Calculated properties

In4GeSb2Te in I-42m, (101) surface | DFT (r2SCAN) | surface energy 0.51 J/m2
CaCs2Se2 (010) surface in Ibam | r2SCAN+rVV10 | surface energy 0.23 J/m2
InHg8 (13-1) surface in C2/m | r2SCAN+rVV10 | surface energy 0.51 J/m2
Ge3N4 in P31c, (10-10) surface | DFT (r2SCAN) (remark: may be polar) | surface energy 2.08 J/m2
MgSm2Se4 (310) surface in Fd-3m | DFT (r2SCAN) | surface energy 0.61 J/m2
Ru6ZrP4 (11-21) surface in P-6m2 | DFT (r2SCAN) | surface energy 2.14 J/m2
Nb3Sb (111) surface in Pm-3n | DFT (r2SCAN) | surface energy 2.16 J/m2
Sr6YScB6O18 (02-21) surface in R-3 | DFT (r2SCAN) | surface energy 1.04 J/m2
In2Zn5S8 (001) surface in P2 | DFT (r2SCAN) | surface energy 0.64 J/m2
CoVB3 (131) surface in Cmcm, no spin | DFT (r2SCAN) | surface energy 2.46 J/m2
CdZn2Te3 in Cc, (33-1) surface | DFT (r2SCAN) | surface energy 0.30 J/m2
MgGa2SnN4 in Pmn21, (010) surface | r2SCAN+rVV10 | surface energy 1.94 J/m2
Fe4TaHf (01-12) surface in P-3m1 | r2SCAN+rVV10 | surface energy 3.12 J/m2
BeZn3S4 (11-20) surface in R3m | r2SCAN+rVV10 | surface energy 0.63 J/m2
In5Mg7 (31-3) surface in C2/m | DFT (r2SCAN) | surface energy 0.54 J/m2
PtFe7 (310) surface in Im-3m | DFT (r2SCAN) | surface energy 2.50 J/m2
AlPu2Si2 (110) surface in Immm | DFT (r2SCAN) | surface energy 1.26 J/m2
Co2Fe2Ge (0001) surface in R-3m | DFT (r2SCAN) | surface energy 2.15 J/m2
Gd2CuO4 in I4/mmm, (103) surface | DFT (r2SCAN) | surface energy 1.11 J/m2
orthorhombic Ni3Sb (021) surface, no spin | DFT (r2SCAN) | surface energy 1.35 J/m2
Ga3AsTeSe2 in Cm, (20-1) surface | r2SCAN+rVV10 (remark: may be polar) | surface energy 0.59 J/m2
Zr6Ge2O (001) surface in P4/mnc | DFT (r2SCAN) | surface energy 1.53 J/m2
D023 ZrAl3 in I4/mmm, (114) surface | DFT (r2SCAN) | surface energy 1.50 J/m2
defect chalcopyrite CdIn2Te4 in I-4, (101) surface | DFT (r2SCAN) | surface energy 0.34 J/m2